Calculated properties

## AlMgB4 (P6/mmm, No. 191), spin-orbit: if heavy
DFT (r2SCAN) results
r2SCAN square-wire resistivity ρ (w = 8 nm, T = 300 K, any SOC correction included): 17.6 μΩ·cm

## AlCu4Si (C2/m, No. 12)
DFT (r2SCAN) results
r2SCAN square-wire resistivity ρ (w = 8 nm, T = 300 K, any SOC correction included): 17.5 μΩ·cm
electron Drude lifetime τ_D at T = 300 K from r2SCAN, with spin–orbit correction if any: 12.6 fs
phonon-limited resistivity at 77 K from the Ziman formula (r2SCAN, including any spin-orbit correction): 1.02 μΩ·cm
r2SCAN plasma energy including any spin-orbit correction: 7.04 eV
(1/ρ)(dρ/dT) of the phonon-limited resistivity at 300 K in r2SCAN with any SOC correction: 0.380 % per K
electrical resistivity anisotropy ratio (max/min): 1.54